Calculated properties

BaSrHf2Pt4Bi4 (R3m) was studied in PBEsol, where its density of states within about 0.4 eV of the Fermi level equals 0.279 states/eV per atom.